Simulation summary

| formula | symmetry | system | theory | remark | magnetic moment per atom [μB per atom] |
|---|---|---|---|---|---|
| Ca2MnBiO6 | C2/m | (010) surface, 5.6 Å film | r2SCAN | not the ground state | 0.20 |